Task: estimate the r²SCAN result for Y2Pt5B (Cm) (remark: metallic, and in good metals electrons carry most of the heat).
Answer: ratio of bulk modulus to shear modulus 3.54, longitudinal wave velocity 3.98 km s⁻¹, shear sound velocity 1.80 km s⁻¹, average speed of sound 2.03 km s⁻¹, Debye temperature 230 K and κL,min 0.61 W/(m K)

Q: What does r²SCAN give for MnPt6Ga (P4/mmm, #123) (remark: metallic, and in good metals electrons carry most of the heat)?
A: The ratio of bulk modulus to shear modulus is 3.10, the longitudinal wave velocity is 4.29 km s⁻¹, the shear sound velocity is 2.04 km s⁻¹, the average speed of sound is 2.29 km s⁻¹, the Debye temperature is 277 K and the κL,min is 0.77 W/(m K).

Q: What does r2SCAN+rVV10 give for CaYBi (I4/mmm, #139) (remark: metallic, and in good metals electrons carry most of the heat)?
A: The ratio of bulk modulus to shear modulus is 1.58, the longitudinal wave velocity is 3.64 km s⁻¹, the shear sound velocity is 2.13 km s⁻¹, the average speed of sound is 2.37 km s⁻¹, the Debye temperature is 223 K and the κL,min is 0.44 W/(m K).

Task: estimate the r²SCAN result for Na8P8O24·6H2O (P-1, #2).
Answer: ratio of bulk modulus to shear modulus 1.82, longitudinal wave velocity 5.13 km s⁻¹, shear sound velocity 2.89 km s⁻¹, average speed of sound 3.21 km s⁻¹, Debye temperature 418 K and κL,min 1.2 W/(m K)